Simulation summary

Calculations on TiClF$_3$ (No. 176) with r2SCAN+rVV10 yield a calculated density of 2.83 g/cc, a signed distance to the hull of all other phases (positive above) of -8 meV atom⁻¹ and a cohesive energy per atom of 5.00 eV atom⁻¹.

Calculations on AgYTe$_2$ (No. 113) with DFT-HSE06 yield a V/N of 29.9 Å^3/atom.

Calculations on Np$_2$SnGe$_2$ (No. 127) with DFT-r2SCAN yield a net magnetic moment μ of 0.00 μB per atom.

With r2SCAN+rVV10, we obtain for LaAcCl$_6$ (No. 2) a V/N of 27.5 Å^3/atom.